Task: estimate the rev-vdW-DF2 result for the reaction chain-C6* → 2 CCC* on Ni-terminated δ-Ni2Si(100) (axes b < a < c) (chain-C6: a chain of bare carbon atoms) (remark: the surface itself rearranges; a much lower path may exist).
Answer: length of the breaking C-C bond at the TS 1.79 Å, imaginary frequency of the transition state (magnitude, rigid slab) 404 1/cm, net atomic Bader charges summed over the adsorbate in the transition state -2.65 e and E$_{ZPE}$(TS) − E$_{ZPE}$(IS) -0.04 eV

Q: What does r²SCAN+rVV10 give for the etch step (*Si)3SiH + HF(g) + H2O(g) → (*Si)2SiHF + *SiH + H2O(g) (HF breaking the Si-Si back bond, with H2O as the proton's relay) on Si(111), with one H on each top Si atom (1.15 nm² cell)?
A: The lower-bound estimate of the imaginary harmonic frequency at the transition state is 1072 1/cm.